formula	case	functional	remark	thermochemical threshold energy at 0 K [eV]
electron ionization of gaseous CoCl(CO)2 with neutral loss of CoCl(CO) to leave CO⁺ and 2 free electrons	-	PBE0-D3(BJ)//ωB97X-D3(BJ)	not checked against measurements	14.97
dissociative electron ionisation of an isolated AlHI2 molecule giving neutral AlI2, H⁺ and 2 outgoing electrons	-	B2GP-PLYP-D3(BJ)//ωB97X-D3(BJ)	not checked against measurements	16.85
the gas-phase dissociative ionization e⁻ + CFCl2Br → CFCl2⁺ + Br + 2 e⁻	-	ωB97M-V//ωB97X-D3(BJ)	-	10.58
the gas-phase dissociative electron attachment e⁻ + InCl2(OPh) → InCl2⁻ + OPh	-	r2SCAN-D4//ωB97X-D3(BJ)	not checked against measurements	-1.18
gas-phase dissociative electron attachment e⁻ + MeCHO → CH3CO⁻ + H	parent molecule: acetaldehyde	r2SCAN-D4//ωB97X-D3(BJ)	not checked against measurements	3.34
gas-phase dissociative electron attachment e⁻ + nPrNH2 → NH2CH2CH2 + CH3⁻	parent molecule: propylamine	ωB97M-V//ωB97X-D3(BJ)	not checked against measurements	3.74
the gas-phase dissociative ionization e⁻ + ReI → Re + I⁺ + 2 e⁻	-	ωB97M-V//ωB97X-D3(BJ)	not checked against measurements; includes a large, rough spin-orbit shift; a ground state's spin is unsure	12.02
electron-induced heterolytic cleavage SeI3 → SeI2⁺ + I⁻ in the gas phase	-	CCSD(T)//ωB97X-D3(BJ)	not checked against measurements	5.80
gas-phase dissociative electron attachment e⁻ + TaCl4(SMe) → TaCl4⁻ + SMe	-	PBE0-D3(BJ)//ωB97X-D3(BJ)	not checked against measurements; a ground state's spin is unsure	0.95
the gas-phase dissociative electron attachment e⁻ + RhI4 → RhI3 + I⁻	-	B2GP-PLYP-D3(BJ)//ωB97X-D3(BJ)	not checked against measurements; a ground state's spin is unsure	-1.40
electron-attachment-induced fragmentation of vapor-phase Sc(SiH3)Cl2 into Sc(SiH3)Cl⁻ and neutral Cl	-	B2GP-PLYP-D3(BJ)//ωB97X-D3(BJ)	not checked against measurements	3.87
gas-phase dissociative electron attachment e⁻ + CoCp(N2) → Co(N2)⁻ + Cp	-	ωB97M-V//ωB97X-D3(BJ)	not checked against measurements	3.12
electron-attachment-induced fragmentation of vapor-phase CHF2CF2 into C2HF3⁻ and neutral F	parent molecule: 1,1,2,2-tetrafluoroethyl radical	B2GP-PLYP-D3(BJ)//ωB97X-D3(BJ)	not checked against measurements	3.15
gas-phase dissociative electron attachment e⁻ + AlH2(vinyl) → AlH(vinyl)⁻ + H	-	B2GP-PLYP-D3(BJ)//ωB97X-D3(BJ)	not checked against measurements	2.58
gas-phase dissociative ionization e⁻ + nBu → C2H5 + C2H4⁺ + 2 e⁻	parent molecule: butyl radical	r2SCAN-D4//ωB97X-D3(BJ)	not checked against measurements	11.15
process e⁻ + TaCl2(NH2) → TaCl2⁻ + NH2 (DEA, gas phase)	-	r2SCAN-D4//ωB97X-D3(BJ)	not checked against measurements; a ground state's spin is unsure	3.19
electron-attachment-induced fragmentation of vapor-phase CFBrI2 into CFBrI⁻ and neutral I	-	CCSD(T)//ωB97X-D3(BJ)	not checked against measurements	-0.63
the gas-phase dissociative electron attachment e⁻ + Al(SiMe3)Cl2 → AlCl2 + SiMe3⁻	-	CCSD(T)//ωB97X-D3(BJ)	not checked against measurements	2.22
electron-induced heterolytic cleavage CHFClBr → CHFCl⁺ + Br⁻ in the gas phase	-	CCSD(T)//ωB97X-D3(BJ)	not checked against measurements	7.88
gas-phase ion-pair formation e⁻ + Al(C5Me5)Me → Al(C5Me5)⁺ + CH3⁻ + e⁻	-	PBE0-D3(BJ)//ωB97X-D3(BJ)	not checked against measurements	8.14
electron-attachment-induced fragmentation of vapor-phase SnCl3(OCH2CF3) into SnCl2(OCH2CF3)⁻ and neutral Cl	-	r2SCAN-D4//ωB97X-D3(BJ)	not checked against measurements	-0.58
the gas-phase ion-pair formation e⁻ + SnCl3(dmae) → SnCl3⁻ + dmae⁺ (rearranged) + e⁻	dmae: 2-dimethylaminoethoxo	PBE0-D3(BJ)//ωB97X-D3(BJ)	not checked against measurements	4.49
reaction SiFClBr2(g) + e⁻ → SiFClBr(g) + Br⁻(g)	-	B2GP-PLYP-D3(BJ)//ωB97X-D3(BJ)	not checked against measurements	0.69
dissociative electron ionisation of an isolated GeF4 molecule giving neutral GeF3, F⁺ and 2 outgoing electrons	-	B2GP-PLYP-D3(BJ)//ωB97X-D3(BJ)	not checked against measurements	22.65